CuInSn in F-43m, cubic / r2SCAN meta-GGA / bulk resistivity at room temperature: 8 uOhm cm
TiRuNi$_{2}$ in P4/mmm, tetragonal / DFT (PBEsol) / bulk resistivity at room temperature: 24 uOhm cm
Ta$_{2}$Nb$_{3}$CN$_{4}$ in P3m1, trigonal / DFT (PBEsol) / bulk resistivity at room temperature: 22 uOhm cm
ScPt$_{6}$In in P4/mmm, tetragonal / r2SCAN meta-GGA / bulk resistivity at room temperature: 18 uOhm cm
Ti6PtIn in Pm-3 / r2SCAN meta-GGA / bulk resistivity at room temperature: 71 uOhm cm
AgYZn$_{4}$ in P6/mmm, hexagonal / r2SCAN meta-GGA / bulk resistivity at room temperature: 20 uOhm cm
HfVCSi in Pmn21 / DFT (PBEsol) / bulk resistivity at room temperature: 91 uOhm cm
WV$_{3}$N$_{4}$ in Cmm2, orthorhombic / r2SCAN meta-GGA / bulk resistivity at room temperature: 11 uOhm cm
NiSi2 in Fm-3m, -2.25% biaxial strain in the (110) plane / r2SCAN meta-GGA / bulk resistivity at room temperature: 11 uOhm cm [lab value: unstrained NiSi2 (Fm-3m): resistivity 50 μΩ cm (approximate)]
SrAg$_{2}$Y in Fm-3m, cubic / r2SCAN meta-GGA / bulk resistivity at room temperature: 19 uOhm cm
Nb$_{3}$In in P4/mmm, tetragonal / DFT (PBEsol) / bulk resistivity at room temperature: 26 uOhm cm
YNi$_{3}$Si$_{2}$ in Cmmm, orthorhombic / r2SCAN meta-GGA / bulk resistivity at room temperature: 18 uOhm cm